Formula	System	Theory	Remark	Adsorption energy relative to that on the clean surface (positive = destabilized) [eV]
SiH3SiH2 adsorbed on Ru(0001) precovered with 11.8 O per nm²	1.02 nm² cell	rev-vdW-DF2	this method missed its lab check on clean surfaces; an adsorbate has partly split; an adsorbed state may be short-lived	3.60